Compound  Symmetry  Case  Theory  Remark  Result
Cd2AsCl  P3m1, no. 156  +2% isotropic strain within the (0001) plane  optB86b-vdW  -  computed E_gap 0.00 eV
ordered ScGa0.5Al0.5O3  R3, no. 146  -  HSE06  -  computed E_gap 6.34 eV
realgar (AsS)  P21/c  +1.8% shear strain between [010] and [001]  rev-vdW-DF2  -  average electron effective mass 0.75 m_0
Cu2ScAlO4  C2/m  on the lattice of Cu2InAlO4  r2SCAN  doubtful  hole effective mass mh* harmonically averaged over directions 5.273 m_0